With PET-OMat-S (machine-learned potential), we obtain for Zr3Al (Pm-3n, No. 223) (remark: without LO-TO splitting) a highest-frequency Γ mode without LO–TO splitting of 239 cm⁻¹.